DFT results

Al4 Ti5 (P6_3/mcm); r²SCAN; volume 16.2 Å³ per atom
magnesium boronitride (P4/mmm), biaxially strained by +1% in the (001) plane; HSE06; computed smallest direct gap 1.464 eV; median energy of the optical transitions 9.009 eV; energy relative to the unstrained cell 1.757 meV/atom; mean in-plane stress, positive in tension 2.817 GPa
Al1 Cr2 O6 Y1 (R3), R3 ordering, 100% unlike pairs; HSEsol; computed band gap 4.08 eV
Cd1 S1 Sb1 Tl1 (R3m); MACE-MPA-0 (machine-learned potential); bulk modulus 39 GPa
Mo1 W2 (Cmcm); HSE06; computed band gap 0.00 eV
Al3 Nb2 Ni1 (P6_3/mmc); MACE-MPA-0 (machine-learned potential); bulk modulus 161 GPa
Al4 Fe3 (I4/mmm); SevenNet-l3i5 (machine-learned potential); volume 12.6 Å³ per atom
Ge2 Ni3 Ta1 (P6_3/mmc); PET-OMat-S (machine-learned potential); shear modulus (Hill average) 57.41 GPa; Young's modulus (Hill average) 156.0 GPa; elastic constant C11 295.0 GPa; elastic constant C12 169.1 GPa; elastic constant C13 119.6 GPa; elastic constant C33 262.4 GPa
Sr2Mg2ZnHg3Si4 (Cm), Cm order with 50% unlike pairs; PBEsol; volume 21.3 Å³ per atom
Ba1 Mn4 O7 (P6_3/m); PBEsol (remark: not the ground state); largest spin moment on one atom 3.631 μB
Al2 B2 Fe2 Pd1 (Cmmm), biaxially strained by -1.6% in the (001) plane; PBEsol+DMFT; largest lasting moment of a d shell in the paramagnet 0.671 μB; largest instantaneous moment of a d shell 1.767 μB; mass enhancement of the quasiparticles 2.053
As1 Ga6 N1 P4 (P3m1); SevenNet-l3i5 (machine-learned potential); formation energy -0.29 eV per atom